DFT results

trigonal Ti3Mo3C2P4 (#164), P(C)⁰ defect, 48-atom supercell, elemental reference states | DFT-PBEsol | formation energy -0.85 eV
trigonal AuGaTe2 (#156) | DFT-PBEsol (remark: doubtful) | mean Fermi velocity 3.557 10⁵ m/s